DFT results

Q: What does r2SCAN+SOC give for a cubic CaMgYZn(110) slab (F-43m) (7.8 Å film)?
A: The work function is 3.40 eV.

Task: estimate the DD-r2SCANH result for a neutral Ba monovacancy (V_Ba) in trigonal BaSr2S3 (P-3m1) (24-atom cell).
Answer: calculated gap between filled and empty levels 0.000 eV and largest spin moment on one atom 0.185 μB

Q: What does HSE06 hybrid DFT give for a tetragonal AlP(001) slab (P4_2/mnm) (15.6 Å film)?
A: The calculated smallest direct gap is 2.619 eV.
Experiment gives bulk AlP (zincblende, F-43m) a smallest direct gap of 3.58 eV (300 K).

Task: estimate the HSE03 result for the (001) surface of CaPdIn2 (Cmcm) (15.5 Å film) (remark: doubtful: it includes the strain energy of another functional's geometry).
Answer: surface energy 1.10 J/m²